[HSE] In2GaPSb2 in P3m1, (11-20) surface, 4.4 Å film: calculated minimum direct band gap = 2.120 eV
[GGA-PBEsol] MnNi3 in P63/mmc, (0001) surface, 6.1 Å film: calculated Eg = 0.0 eV [experimental value: bulk MnNi3 (ordered fcc, Pm-3m): band gap 0 eV (metallic, no gap)]
[PET-MAD-S 1.6 (machine-learned potential)] SrRuPF in P4/nmm, (101) surface, 14.5 Å film: γ_surf = 1.2 J/m^2
[GGA-PBEsol] Ti2RhNiSb2 in No. 160, P_Sb (next to 3 Ni, 1 Rh and 6 Ti), 1-in-8 replacement: N(E) within ~0.4 eV of EF = 0.763 states/eV per atom, electron spin polarization in an energy window around EF = 13.00 %, total spin magnetic moment of the cell = 1.697 Bohr magnetons, highest spin moment of any atom = 0.669 Bohr magnetons
[GGA-PBEsol] Cs2KIrF6 in No. 225, (110) slab, 9.6 Å slab: calculated Eg = 1.9 eV
[HSE] Nb4VTl in No. 38: atomic volume = 18 Å³ per atom
[r²SCAN] Ba2Ag2CoO2Se2 in I4/mmm, (100) surface, 8.1 Å film (remark: doubtful: the cell isn't fully relaxed): γ_surf = 0.9 J/m^2
[HSE] Rb2PdAgF6 in I4/mmm (remark: doubtful: a missing or small moment may come from starting with too little spin, or none): N(E) within ~0.4 eV of EF = 0.214 states/eV per atom
[HSE] LaCuS2 in No. 14: calculated maximum gap around the Fermi energy = 2.295 eV, calculated ε(lowest unoccupied) − ε(highest occupied) = 2.295 eV
[HSE] SrCaH2B5O10Cl in No. 1, Si_B (site 5 of 5), 1-in-10 replacement (remark: doubtful: a hybrid seldom loses a moment, so this one has probably kept a false state from its start): calculated maximum gap around the Fermi energy = 4.891 eV, calculated ε(lowest unoccupied) − ε(highest occupied) = 0.000 eV, total spin magnetic moment of the cell = 0.000 Bohr magnetons, highest spin moment of any atom = 0.000 Bohr magnetons
[vdW-DF-cx] Ba5LaO6 in No. 12, v_Ba^0 (site 3 of 3), 36-atom host supercell, chemical potentials taken from the elemental phases (remark: doubtful: it includes the strain energy of another functional's geometry): E_form = 2.0 eV
[HSE] AlB2-type ZrB2 in P6/mmm, (10-11) surface, 10.8 Å film: calculated Eg = 0.0 eV
[HSE] CeMo2CSi2 in No. 123, Al_Si, 1-in-8 replacement: N(E) within ~0.4 eV of EF = 0.529 states/eV per atom
[GGA-PBEsol] LiTa3O8 in No. 14: electron band mass = 1.67 m_e
[GGA-PBEsol] Hf3PTe3 in No. 11: N(E) within ~0.4 eV of EF = 0.378 states/eV per atom, isotropic shear modulus μ (Hill approximation) = 45.40 GPa, VRH-averaged elastic modulus E = 110.8 GPa, Poisson's ratio from the Hill-averaged bulk and shear moduli = 0.220, longitudinal acoustic velocity (polycrystalline average) = 3.648 km/s, transverse wave speed cT in a polycrystalline solid = 2.186 km/s
[SevenNet-l3i5 (machine-learned potential)] AuCu5Zn2 in No. 55, Pt_Au, 1-in-4 replacement: energy of substitution = -0.7 eV